First-principles data

Within r²SCAN, Ir on BP(001) is found to have an interface energy of 1.03 J/m².
the Cu3Ge(001) (Pmmn)/ZrNi3(10-10) (P6_3/mmc) interface was studied in r2SCAN+rVV10, where its work of separation equals 3.82 J/m², its shortest distance across equals 2.46 Å and its contact potential equals -0.196 eV.
the TiSe2/1L-WS2 junction was studied in r2SCAN+rVV10, where its unrelaxed work of separation equals 0.278 J/m², its spacing equals 3.40 Å, its work function of the contact equals 5.52 eV and its change of vacuum level on adding the sheet equals -0.103 eV.
Within r2SCAN+rVV10, the Al(100) (Fm-3m)/NdGa2(10-11) (P6/mmm) interface is found to have a work of separation of 2.02 J/m², a shortest distance across of 2.54 Å and a contact potential of 0.416 eV.
a KHgF3(100) (Pm-3m)/Si2CN4(100) (Aea2) stack was studied in r2SCAN+rVV10 with HSE06 band edges, where its valence offset (film less substrate) equals -0.0828 eV and its conduction offset (film less substrate) equals -3.68 eV.
the GeO2(100) (P4_2/mnm)/CaS(100) (Fm-3m) interface was studied in r2SCAN+rVV10, where its work of separation equals 0.317 J/m², its shortest distance across equals 2.83 Å and its interface dipole equals 0.556 eV.
Within r2SCAN+rVV10 with HSE06 band edges, a Cu3NbS4(110) (P-43m)/CuInS2(110) (I-42d) stack is found to have a valence offset (film less substrate) of -0.0996 eV and a conduction offset (film less substrate) of 1.29 eV.
Within r2SCAN+rVV10, the InP(110) (F-43m)/TiNiSn(110) (F-43m) interface is found to have a work of separation of 2.56 J/m², a shortest distance across of 2.21 Å and an interface dipole of -0.0476 eV.
Within r2SCAN+rVV10 with HSE06 band edges, a Si2CN4(100) (Aea2)/SiC(110) (F-43m) stack is found to have a valence offset (film less substrate) of -0.692 eV and a conduction offset (film less substrate) of 2.85 eV.
Within r2SCAN+rVV10, the TaN(110)/1L-MoTe2 junction is found to have a unrelaxed work of separation of 1.45 J/m², a spacing of 2.79 Å, a work function of the contact of 4.40 eV and a change of vacuum level on adding the sheet of -0.316 eV.
Cmcm CrB(010) on Pm-3n V3Ge(100) was studied in r2SCAN+rVV10, where its work of separation equals 4.83 J/m², its shortest distance across equals 2.15 Å and its contact potential equals 0.757 eV.
Within r2SCAN+rVV10, the MgO2H2(0001) (P-3m1)/Ga2O3(0001) (R-3c) interface is found to have a work of separation of 0.933 J/m², a shortest distance across of 1.75 Å and an interface dipole of -2.99 eV.
Within r2SCAN with hybrid band edges, the interface between a-Zr0.7Si0.3O2 and 4H-SiC (remark: a learned potential made the glass; this method failed a lab check: barrier for electrons) is found to have an electron barrier of 0.883 eV.
Within r2SCAN+rVV10, R3m MoS2(0001) on I-42d CuInS2(101) is found to have a work of separation of 0.257 J/m², a shortest distance across of 2.30 Å and an interface dipole of -0.211 eV.
Im-3m W(110) on I-42d AgGaTe2(101), fit 2 was studied in r2SCAN+rVV10, where its shortest distance across equals 2.56 Å and its interface dipole equals 0.0252 eV.
Within r2SCAN+rVV10, the AuSn4(001) (Ccce)/SrH2(001) (Pnma) interface (remark: this method failed a lab check: work of separation) is found to have a work of separation of 0.608 J/m².
YN(100) (Fm-3m) contacted by NbP(001) (I4_1md) was studied in r2SCAN+rVV10 with HSE06 band edges (remark: this method failed a lab check: a barrier's change between two metals on one substrate), where its electron barrier equals 0.205 eV and its hole barrier equals 0.860 eV.
Within r²SCAN, Pt/a-HfO2 (remark: a learned potential made the glass; this method failed a lab check: effective work function on HfO₂) is found to have an effective work function of 5.09 eV.
the TiSb2(110) (I4/mcm)/Mo3B2(100) (P4/mbm) interface was studied in r2SCAN+rVV10, where its work of separation equals 3.67 J/m², its shortest distance across equals 2.29 Å and its contact potential equals 0.945 eV.
the GeSb2Te4(0001) (R-3m)/BN(0001) (P6_3/mmc) interface was studied in r2SCAN+rVV10, where its work of separation equals 0.280 J/m², its shortest distance across equals 3.82 Å and its interface dipole equals 0.262 eV.
Se1 Ti2 (space group P6_3/mmc, #194) was studied in r²SCAN, where its density equals 5.52 g/cm³, its energy above competing phases equals 117 meV/atom, its cohesive energy equals 4.78 eV/atom and its states at Fermi level equals 0.59 per eV per atom.
the Mg(0001) (P6_3/mmc)/BeO(10-10) (P6_3mc) interface, coincidence cell 3 was studied in r2SCAN+rVV10 (remark: this method failed a lab check: work of separation), where its work of separation equals 0.550 J/m².
Within r2SCAN+rVV10 with HSE06 band edges, MoO3(100) (Pnma) contacted by Mo2N(001) (I4_1/amd) (remark: this method failed a lab check: a barrier's change between two metals on one substrate) is found to have an electron barrier of 0.228 eV and a hole barrier of 2.98 eV.
Within r2SCAN+rVV10 with HSE06 band edges, Pnma LaCrO3(110) on P42/mnm TiO2(101) is found to have a valence offset (film less substrate) of 0.261 eV and a conduction offset (film less substrate) of 1.29 eV.
Within r2SCAN+rVV10, P21/c La2SiO5(100) on Pnnm OsP2(010) is found to have a work of separation of 0.882 J/m², a shortest distance across of 1.64 Å and an interface dipole of -2.87 eV.
the Sb(0001) (R-3m)/YPo(100) (Fm-3m) interface was studied in r2SCAN+rVV10, where its work of separation equals 0.512 J/m², its shortest distance across equals 3.05 Å and its contact potential equals 1.02 eV.
Within r2SCAN+rVV10, the TiH2(101) (I4/mmm)/Cu(100) (Fm-3m) interface, coincidence cell 4 is found to have a work of separation of 2.49 J/m², a shortest distance across of 1.71 Å and a contact potential of -0.321 eV.
Pm-3m FeNi3(110) on Pm-3m BaSnO3(110) was studied in r2SCAN+rVV10, where its shortest distance across equals 1.89 Å and its interface dipole equals 0.182 eV.
the SiTe2(0001) (P-3m1)/AlGaAs2(112) (P-4m2) [zincblende (110)] interface, coincidence cell 3 was studied in r2SCAN+rVV10 (remark: this method failed a lab check: work of separation), where its work of separation equals 0.204 J/m².
the MoS2(0001) (R3m)/ZrOS(110) (P2_13) interface was studied in r2SCAN+rVV10, where its work of separation equals 0.286 J/m², its shortest distance across equals 3.06 Å and its interface dipole equals -0.126 eV.
the CaI2(0001) (P-3m1)/Mg3Sb2(0001) (P-3m1) interface was studied in r2SCAN+rVV10, where its work of separation equals 0.240 J/m², its shortest distance across equals 3.23 Å and its interface dipole equals -0.704 eV.
Within r2SCAN+rVV10, the LaS(100) (Fm-3m)/SeO2(100) (P4_2/mbc) interface (remark: this method failed a lab check: work of separation) is found to have a work of separation of 1.98 J/m².